| Compound | Symmetry | Case | Theory | Remark | Result |
|---|---|---|---|---|---|
| θ-Al2O3 | C2/m | Si on Al's site next to Si on Al's site, charge +1, spin 1/2, on the Al site with 4 O at a mean 1.77 Å and the Al site with 4 O at a mean 1.77 Å, about Cs symmetry, nucleus: O with 1 Si at 1.67 Å and 2 Al at 1.92 Å, 1.67 Å from the atom with the most spin, mean of 2 alike | PBEsol on HSE06 geometries | this charge is never the stable one; the sign means little, as η is near 1 | nuclear quadrupole coupling constant of ¹⁷O -3.68 MHz |
| ordered Hf0.5Zr0.5O2 | Pc | complex of a substitutional W impurity at the Hf site and the O self-interstitial, polar orthorhombic phase, Hf and Zr in alternate (001) planes, charge +1, spin 1/2, about C1 symmetry, nucleus: O with 2 Zr at 2.02 to 2.16 Å and 1 Hf at 2.09 Å, 2.48 Å from the atom with the most spin | r2SCAN on HSE06 geometries | this charge is never the stable one | nuclear quadrupole coupling constant of ¹⁷O 1.98 MHz; N↑ − N↓ in the atom's Voronoi cell 0.028 electrons |
| cubic Y2O3 | - | complex of a substitutional Al impurity at the Y site and a substitutional Al impurity at the Y site, charge -1, spin 1/2, on the Y site with 6 O at a mean 2.28 Å and the Y site with 6 O at a mean 2.28 Å, about C1 symmetry, nucleus: O with 4 Y at 2.23 to 2.35 Å, 4.47 Å from the atom with the most spin | r2SCAN on HSE06 geometries | - | nuclear quadrupole coupling constant of ¹⁷O -1.10 MHz; N↑ − N↓ in the atom's Voronoi cell 0.065 electrons |
| monoclinic ZrO2 | - | complex of a substitutional Ti impurity at the Zr site and the O self-interstitial, charge +1, spin 1/2, about C1 symmetry, nucleus: O with 2 Zr at 2.06 to 2.08 Å and 1 Ti at 2.10 Å, 3.2 Å from the atom with the most spin | DD-PBE0 on HSE06 geometries | the sign means little, as η is near 1 | nuclear quadrupole coupling constant of ¹⁷O -1.70 MHz |
| monoclinic HfO2 | P21/c | Si on Hf's site next to Ti on Hf's site, charge -1, spin 1/2, about C1 symmetry, nucleus: O with 1 Ti at 2.07 Å and 3 Hf at 2.17 to 2.26 Å, 2.07 Å from the atom with the most spin | HSE06 | the sign means little, as η is near 1 | nuclear quadrupole coupling constant of ¹⁷O 0.75 MHz; asymmetry parameter of the electric-field-gradient (EFG) tensor 0.99 |
| A-La2O3 | - | complex of a substitutional F impurity at the O site and an O monovacancy, charge -2, spin 3/2, on the O site with 6 La at a mean 2.73 Å and the O site with 4 La at a mean 2.39 Å, about Cs symmetry, nucleus: O with 4 La at 2.30 to 2.48 Å, 4.63 Å from the atom with the most spin | r2SCAN on HSE06 geometries | the ground state is unsure | nuclear quadrupole coupling constant of ¹⁷O -1.20 MHz; N↑ − N↓ in the atom's Voronoi cell 0.117 electrons |
| β-Ga2O3 | - | complex of a substitutional Sn impurity at the Ga site and a Ga monovacancy, charge 0, spin 1, on the Ga site with 4 O at a mean 1.84 Å and the Ga site with 4 O at a mean 1.84 Å, about C2h symmetry, nucleus: O with 4 Ga at 1.88 to 2.10 Å, 2.77 Å from the atom with the most spin, mean of 4 alike | r2SCAN on HSE06 geometries | - | nuclear quadrupole coupling constant of ¹⁷O -2.17 MHz; N↑ − N↓ in the atom's Voronoi cell 0.029 electrons |
| tetragonal ZrSiO4 | I4_1/amd | substitutional La impurity at the Zr site, charge 0, spin 1/2, about C1 symmetry, nucleus: O with 1 Si at 1.59 Å, 1 Zr at 2.13 Å and 1 La at 2.46 Å, 2.43 Å from the atom with the most spin | r2SCAN on HSE06 geometries | the defect's images may have set the spin's place | nuclear quadrupole coupling constant of ¹⁷O 3.43 MHz; N↑ − N↓ in the atom's Voronoi cell 0.102 electrons |
| wurtzite ZnO | P6_3mc | complex of a substitutional Li impurity at the Zn site and a substitutional S impurity at the O site, charge 0, spin 1/2, about Cs symmetry, nucleus: O with 4 Zn at 1.95 to 1.99 Å, 3.29 Å from the atom with the most spin, mean of 2 alike | r2SCAN on HSE06 geometries | this charge is never the stable one | nuclear quadrupole coupling constant of ¹⁷O -0.90 MHz; N↑ − N↓ in the atom's Voronoi cell 0.022 electrons |
| α-quartz SiO2 | - | complex of a substitutional Ge impurity at the Si site and Cu at an interstitial site, charge +2, spin 1/2, about C1 symmetry, nucleus: O with 2 Si at 1.65 to 1.67 Å and 1 Cu at 2.24 Å, 2.24 Å from the atom with the most spin | PBEsol on HSE06 geometries | the sign means little, as η is near 1 | nuclear quadrupole coupling constant of ¹⁷O -4.22 MHz |
| rutile TiO2 | - | complex of a substitutional Ga impurity at the Ti site and an O monovacancy, charge +2, spin 1/2, about C1 symmetry, nucleus: O with 2 Ti at 1.91 to 2.00 Å and 1 Ga at 1.96 Å, 2.67 Å from the atom with the most spin | r2SCAN on HSE06 geometries | - | nuclear quadrupole coupling constant of ¹⁷O -3.02 MHz; N↑ − N↓ in the atom's Voronoi cell 0.030 electrons |
| hafnon (HfSiO4) | - | complex of a substitutional Al impurity at the Si site and a substitutional Ti impurity at the Hf site, charge 0, spin 1/2, about Cs symmetry, nucleus: O with 1 Si at 1.63 Å and 2 Hf at 2.11 to 2.29 Å, 2.85 Å from the atom with the most spin, mean of 2 alike | r2SCAN on HSE06 geometries | the sign means little, as η is near 1 | nuclear quadrupole coupling constant of ¹⁷O 2.61 MHz |
| MgO | Fm-3m | Al on Mg's site next to B on Mg's site, charge +1, spin 1/2, about Cs symmetry, nucleus: O with 1 B at 1.53 Å and 5 Mg at 2.09 to 2.38 Å, 1.53 Å from the atom with the most spin | r2SCAN on HSE06 geometries | - | nuclear quadrupole coupling constant of ¹⁷O -4.27 MHz; N↑ − N↓ in the atom's Voronoi cell 0.042 electrons |
| rutile SnO2 | - | complex of a substitutional In impurity at the Sn site and a substitutional N impurity at the O site, charge +3, spin 1/2, about C1 symmetry, nucleus: O with 1 N at 1.36 Å and 2 Sn at 2.24 Å, 1.36 Å from the atom with the most spin | r2SCAN on HSE06 geometries | - | nuclear quadrupole coupling constant of ¹⁷O -12.2 MHz; N↑ − N↓ in the atom's Voronoi cell 0.089 electrons |